CsCdP3O9 in Pnma, F on O's site, site 4c at 0.36 0.25 0.57, in the growth that favours it most; r²SCAN with HSE06 band edges; formation energy with Fermi level in mid gap 0.68 eV
FeNb$_{2}$Se$_{6}$ in C2/m; r²SCAN+rVV10; formation energy -0.75 eV/atom
barium fluorogermanate in R-3m, Ga at the Ge position (Ga$_{Ge}$); r²SCAN with HSE06 band edges (remark: further charges may be stable); emission width at 300 K (electron capture at charge 0) 0.83 eV
MgCd$_{2}$Te$_{3}$ in Cc, (010) face, MgCdTe$_{2}$ termination above Cd$_{2}$Te$_{2}$, from the bulk band edges; HSE06; electron affinity 3.78 eV
La3Ga2Sn3 in Cmcm, (111) surface, ending in GaSn over LaSn; r²SCAN; tensile surface stress averaged over directions 0.8 N/m
Ca$_{3}$NiAg in P2$_{1}$/m, (001) face, Ca termination above Ag; r²SCAN; surface energy 0.65 J/m2
neodymium gallium borate in R32, Si at the B position (Si$_{B}$), site 9e at 0.44 0 0.5; r²SCAN with HSE06 band edges (remark: further charges may be stable; 4f levels left out); transition level above valence band (+1/-1) 4.92 eV; transition level below conduction band (+1/-1) 1.73 eV
rubidium tetracyanoplatinate(II) in Imma, O at the N position (O$_{N}$), site 8i at 0.22 0.25 0.97; r²SCAN with HSE06 band edges; unpaired electrons (charge +1) 0.00; unpaired electrons (charge 0) 1
ScZn$_{12}$ in I4/mmm, (100) face, Zn termination above Zn and 4 Zn; r²SCAN; work function 4.31 eV
indium gallium zinc oxide in P2/m, pair made of interstitial F and Mg at the Zn position (F$_{i}$–Mg$_{Zn}$), an ordered alloy; HSE06 (remark: Mg_Zn–F_i can rearrange into a lower defect; shallow levels aren't counted); highest stable charge 2 e; lowest stable charge -1 e
AgCuHgGeS4 in I-4, Sb on Ge's site, in the growth that favours it most; r²SCAN with HSE06 band edges (remark: further charges may be stable); formation energy with Fermi level in mid gap 0.79 eV
BaMo$_{x}$W$_{1-x}$O$_{4}$ (x = 0.35) in I4$_{1}$/a, randomly mixed alloy; HSE06; calculated band gap with spin-orbit coupling 5.70 eV
GdNiSb$_{2}$ in P4/nmm, (101) face, Sb termination above NiSb; r²SCAN; moment within spheres of topmost atoms (Gd) 7.09 μB
aluminium nitride, interstitial Fe (Fe$_{i}$); HSE06; emission width at 300 K (hole capture at charge 0) 0.64 eV
HgGeSe in Pmn21, (010) surface, ending in Hg over Ge; r²SCAN+rVV10; surface energy 0.35 J/m2
L12 Cu$_{3}$Ag, (111) face, Cu$_{3}$Ag termination above Cu$_{3}$Ag; r²SCAN; tensile surface stress averaged over directions 1.3 N/m